| crystal | space group | case | method | remark | result |
|---|---|---|---|---|---|
| MoSiV2 | Ama2 | - | DFT-PBEsol | - | ΔHf -0.54 eV/atom |
| AuNb2V | P4/mmm | (110) facet, 9.1 Å film | DFT-r2SCAN | - | density of states within about 0.2 eV of the Fermi energy 0.928 states/eV per atom |
| Cu2Pt | P-3m1 | (10-10) facet, 9.2 Å film | DFT-r2SCAN | - | surface energy 1.86 J m⁻² |
| Co4Ni5Rh2 | P1 | - | DFT-HSE06 | - | theoretical energy band gap 0.00 eV |
| strontium fluorotitanate | - | (110)-oriented film, about 9 Å thick (on the ordered crystal's own axes), with Br for the outermost F | DFT-PBEsol | - | WF 4.41 eV |
| Th2Pd2In | P4/mbm | (100) surface, 11.7 Å film | r2SCAN+D3(BJ)-ATM+SOC | - | WF 3.16 eV |
| Ba2CuSn4Zn3 | C222 | Bi substituting for Sn (Bi(Sn)) (site 1 of 3), 1 in 12 | DFT-HSE06 | - | substitution energy -0.01 eV |
| HfS3Se3Zr2 | Cm | two-dimensional structure, 2 layers | rev-vdW-DF2 | doubtful | EA 5.33 eV |
| Te6Zr5 | P-3m1 | Ti substituting for Zr (Ti(Zr)) (site 4 of 4), 1 in 15 | DFT-PBEsol | - | substitution energy 0.54 eV |
| Ge5SSi6 | P3m1 | far pair | DFT-r2SCAN | doubtful | pair interaction energy E_int (negative values indicate attraction) 0.148 eV |
| ordered HfSi0.25Ge0.75 | Pm-3m | - | DFT-r2SCAN | - | ΔHf -0.67 eV/atom |
| CuGaO8W2 | C2/c | - | DD-RSH-CAM | - | theoretical largest energy gap near the Fermi level 2.562 eV; theoretical highest occupied to lowest unoccupied eigenvalue gap 2.562 eV |
| calcium metastannate | P2_1/c | neutral O vacancy (V(O)) (next to 2 Ca and 2 Sn), 40-atom cell, from the pure elements | DFT (LDA) | doubtful: it includes the strain energy of another functional's geometry | energy of formation 4.75 eV |
| AuS4V2 | Imm2 | (110) facet, 9.2 Å film | r2SCAN+SOC | - | density of states within about 0.2 eV of the Fermi energy 0.356 states/eV per atom |
| Al2InP2Sb | I-4m2 | - | LAK | doubtful: it includes the strain energy of another functional's geometry | ΔHf -0.42 eV/atom |
| Cu2Ga7Sr3 | C2/m | - | optB88-vdW | doubtful: it includes the strain energy of another functional's geometry | ΔHf -0.39 eV/atom |
| Ag4CaY3 | P4/mmm | neutral Y self-interstitial (Y(i)), 32-atom cell, from the pure elements | DFT-HSE06 | doubtful: it includes the strain energy of another functional's geometry | energy of formation 3.50 eV |
| BMo4Si | P4/mcc | (101) facet, 5.5 Å film | DFT (LDA) | - | WF 4.64 eV |
| MnSe4Sn | P2/m | two-dimensional structure, 1 layer | rVV10 | - | density of states within about 0.2 eV of the Fermi energy 0.235 states/eV per atom; spin polarisation in the vicinity of the Fermi level -4.73 %; largest local spin magnetic moment μ_spin 2.924 μB |
| BaMg6Sn2 | P4/mmm | Al substituting for Mg (14-fold site), 1 in 24 | MS1 | doubtful: it includes the strain energy of another functional's geometry | substitution energy 0.24 eV |
| CuC2NH2Br | - | Te substituting for Br (Te(Br)) in a sheet, 16.7% Te | DFT-PBEsol | - | total magnetization of the cell 1 μB; largest local spin magnetic moment μ_spin 0.193 μB |
| CoCu5Ti6 | Cmm2 | - | r2SCAN+rVV10 | - | density of states within about 0.4 eV of the Fermi energy 0.720 states/eV per atom |
| 6H-BaFeO3 | - | As substituting for Fe (As(Fe)) (site 2 of 2), 1 in 6 | DFT-PBEsol | - | density of states within about 0.4 eV of the Fermi energy 0.221 states/eV per atom; spin polarisation in the vicinity of the Fermi level -77.27 %; total magnetization of the cell 17 μB; largest local spin magnetic moment μ_spin 3.559 μB |
| ordered PtS1.5Se0.5 | Cm | two-dimensional structure, 2 layers | r2SCAN-L | doubtful | EA 5.03 eV |